DFT results

crystal; space group; case; theory; remark; result
Nd2Cu4PdO8; P4/mmm, #123; -; r²SCAN; 4f moments left out; "largest atom-resolved magnetic moment 0.39 Bohr magnetons; μ0M 0.00 T; magnetic energy difference ΔE = E_other − EFM (lowest-energy other order) -33 meV per magnetic atom"
ZrCoRh2; I4/mmm; -; r²SCAN; -; atomic volume 15.2 Å³/atom
LaFe4Al8; P1, #1; -; r²SCAN; -; ΔHf -0.28 eV per atom
β-Li3AsO4; -; -; HSE; -; calculated minimum vertical gap between the valence and conduction bands 6.65 eV
La2ZrO5; P21/m; -; r²SCAN; -; "mass per unit volume 5.93 g/cc; decomposition energy (negative if stable) 10 meV/atom; cohesive energy of the solid 7.22 eV per atom"
Ba3YWAs5; P-1, #2; -; r²SCAN; -; calculated minimum vertical gap between the valence and conduction bands 0.31 eV
GdSc3O6; Pc, #7; -; r²SCAN; -; atomic volume 12.2 Å³/atom
Cr3Al2C; P4132, #213; double counting: fixed, bands: r2scan, kelvin: 600; r2SCAN+DMFT at 600 K with a fixed double counting, paramagnetic; -; "Eg (DMFT, paramagnetic) 0.0 eV; largest long-time local moment (z component, paramagnetic DMFT) 0.90 Bohr magnetons; largest equal-time local moment along one axis in DMFT 2.15 Bohr magnetons"
Ti2WCo9; P-3m1, #164; -; r²SCAN; -; atomic volume 11.4 Å³/atom
Ag2PdAl; I4/mmm, #139; -; r²SCAN; -; "mass per unit volume 9.14 g/cc; decomposition energy (negative if stable) 207 meV/atom; cohesive energy of the solid 3.61 eV per atom; density of states at the Fermi energy 0.32 per eV per atom"
SrCoMnN2; Pc, #7; -; r²SCAN; -; "mass per unit volume 5.80 g/cc; decomposition energy (negative if stable) 248 meV/atom; cohesive energy of the solid 4.29 eV per atom"
PtCu2P2; P-1, #2; -; r2SCAN+rVV10; -; ΔHf -0.38 eV per atom
ZrSnGe; Fdd2; -; r²SCAN; -; magnetic moment 0.00 Bohr magnetons per atom
Sn2O4Se; P-3m1; -; r2SCAN+rVV10; the magnetic order is undecided; magnetic moment 0.07 Bohr magnetons per atom
Sr2SnC3; P-1; -; r2SCAN+rVV10; -; "mass per unit volume 3.81 g/cc; decomposition energy (negative if stable) 75 meV/atom; cohesive energy of the solid 5.39 eV per atom; density of states at the Fermi energy 0.19 per eV per atom"
Ta2Mn3Fe; Amm2, #38; -; r²SCAN; -; bulk elastic modulus 168 GPa
Ba3Ta4O12; P4/mmm, #123; (100) facet; r²SCAN; -; surface formation energy 1.06 J m⁻²
NaNi3Al4O12; C2/m; -; r²SCAN; -; ΔHf -2.15 eV per atom
AgHg2InTe4; P-42m, #111; (110) facet; r2SCAN+rVV10; -; surface formation energy 0.33 J m⁻²
Ca3AsP; Pnma; -; diffusion Monte Carlo on cohesion (with LDA's fixed nodes, against r2SCAN); -; ΔE_coh (DMC − DFT) -0.25 eV per atom
ScInN2; R-3m, #166; -; r²SCAN; -; ΔHf -1.02 eV per atom
Li2Cu4AuAsCl; P4/nmm, #129; -; r²SCAN; -; magnetic moment 0.00 Bohr magnetons per atom
V12Cu3Ga4AlN4; P1, #1; -; r²SCAN; -; atomic volume 11.5 Å³/atom
AlSi3N5; Pna21, #33; -; r²SCAN; -; "mass per unit volume 3.14 g/cc; cohesive energy of the solid 5.92 eV per atom"